First-principles data

We ran SevenNet-0 (machine-learned potential) on AuCu2Ti [F-43m] and found that its formation energy is -0.17 eV per atom. When cubic spinel CdCr2O4 (spins alternating (001) planes) is calculated with PBE+U, the net magnetic moment is 0.00 μB per atom. When HfZrO4 [C2/m] is calculated with SevenNet-0 (machine-learned potential) (remark: without LO-TO splitting), the highest zone-center phonon frequency is 740 cm⁻¹. We ran PBE on Ba2SnZrO6 [P4/mmm] and found that its density is 6.460 g/cm³, its mean distance to the nearest neighbour is 2.275 Å, its lattice constant a is 5.939 Å, its lattice constant c is 4.231 Å and its mean distance from the Zr site to its 6 nearest neighbours is 2.109 Å. When TaVC2 [P4/mmm] is calculated with PW91, the formation energy is -0.53 eV per atom. When TbAl4 [Imma] is calculated with MACE-MPA-0 (machine-learned potential), the volume is 19.0 Å³ per atom. We ran r2SCAN+rVV10 on WMoTe4 [P-6m2] and found that its volume is 25.8 Å³ per atom. We ran PBE on Sn2GeSiO6 [R3] and found that its hole mass (harmonic mean over directions) is 0.488 m_e.